Computed values

Crystal  Method  Remark  Electron barrier [eV]  Hole barrier [eV]
Au(100) deposited on FeSi(100)  r2SCAN+rVV10 with HSE06 band edges  this method failed a lab check: a barrier's change between two metals on one substrate  0.794  0.662